Calculated properties

We ran r2SCAN+rVV10 on the (001) facet of V₁₀Mn [C2/m] (d_slab = 4.9 Å) (remark: doubtful) and found that its net magnetization is 0.66 μB per atom. We ran WC on Mn₂AuN [R3̄m] and found that its net magnetization is 1.15 μB per atom. We ran r²SCAN on the (10-10) surface of Y3MnAl3Ge2 [P-62m] (17.9 Å film) (remark: not the ground state; doubtful) and found that its net magnetization is 0.29 μB per atom. When the (100) surface of GdTiO3 [Pnma] (5.6 Å film) is calculated with r²SCAN, the net magnetization is 1.60 μB per atom. When the (11-20) surface of RbCeSe2 [R-3m] (4.3 Å film) is calculated with MS1, the net magnetization is 0.25 μB per atom. When the (100) facet of Fe₂CoNi₃ [Cmmm] (d_slab = 6.9 Å) is calculated with r2SCAN+rVV10, the net magnetization is 1.68 μB per atom. We ran HSE06 on a (010) thin film of Mn₂Rh₃Ge (film thickness ~13 Å, plane indexed on the ordered lattice, Re replacing the outermost Mn atoms) and found that its net magnetization is 1.42 μB per atom. We ran mBEEF on BaRuTeO6 [P312] and found that its net magnetization is 0.22 μB per atom. When the (11-20) surface of PrTlTe2 [R-3m] (4.5 Å film) is calculated with PBEsol, the net magnetization is 0.50 μB per atom. We ran r²SCAN on the (112̄0) facet of CoPdNi₄ [P3m1] (d_slab = 5.1 Å) and found that its net magnetization is 0.89 μB per atom. We ran r²SCAN on Fe₃Ni₂Cu [C2] and found that its net magnetization is 1.66 μB per atom. We ran vdW-DF2 on MnAg2Au6Cu2 [C2/m] and found that its net magnetization is 0.36 μB per atom. When a (110) thin film of Co₂PtAl₃ (film thickness ~8 Å, plane indexed on the ordered lattice, Ru replacing the outermost Al atoms) is calculated with r²SCAN, the net magnetization is 0.94 μB per atom. When VGeO₄ [I4₁md] is calculated with optB88-vdW+U, the net magnetization is 0.17 μB per atom. When the (100) facet of CeRuSiH [P4/nmm] (d_slab = 8.3 Å) is calculated with BEEF-vdW, the net magnetization is 0.16 μB per atom. When the (100) surface of UPS [P4/nmm] (9.3 Å film) is calculated with r²SCAN, the net magnetization is 0.78 μB per atom. When the (010) facet of UAg₂Tl₂Se₄ [C2/m] (d_slab = 6.3 Å) is calculated with BEEF-vdW, the net magnetization is 0.06 μB per atom. When Mg₄MnSTe₄ [I4̄] is calculated with HISS, the net magnetization is 0.50 μB per atom. We ran HSEsol on the (110) facet of Mn₄FeNi₅ [C2/m] (d_slab = 7.7 Å) and found that its net magnetization is 2.40 μB per atom. When Fe2Co5Ge [Pbam] is calculated with HISS, the net magnetization is 1.90 μB per atom. We ran r2SCAN+rVV10 on the (100) facet of Co₃Pd [I4/mmm] (d_slab = 3.6 Å) and found that its net magnetization is 1.59 μB per atom. When the (112̄0) facet of hexagonal perovskite RbCoCl₃ (d_slab = 6.9 Å) is calculated with r2SCAN+rVV10, the net magnetization is 0.60 μB per atom. We ran HSE06 on the (101̄0) facet of KFeMo₂O₈ [P3̄m1] (d_slab = 14.8 Å) (remark: doubtful: two programs disagree under PBEsol) and found that its net magnetization is 0.42 μB per atom. When Ba2NiF6 [P-3m1] is calculated with HSE12s, the net magnetization is 0.22 μB per atom.